Calculated properties

When ScIn2 (space group I41/amd) is calculated with r²SCAN, the ε$_{1}$ at 633 nm is -7.0 and the absorptive part ε$_{2}$ of the complex permittivity for 633 nm light is 26.
We ran r2SCAN+rVV10 on KNdCdCl6 (space group P-31c) and found that its density-of-states mass of conduction electrons is 1.7 m0, its N$_{c}$ at 300 K is 5.4e+19 per cm³, its CB1–CB2 separation is 0.00 eV, its effective mass of a hole (m*$_{h}$) is 12 m0, its hole density-of-states effective mass is 22 m0 and its valence-band effective DOS at 300 K is 2.7e+21 per cm³.